Benchmark for Ti2S (Pnnm)

Band gap: calculated: HSE06 0.00 eV; PBEsol 0.00 eV; r2SCAN 0.00 eV | expt.: 0 eV (metallic, no gap)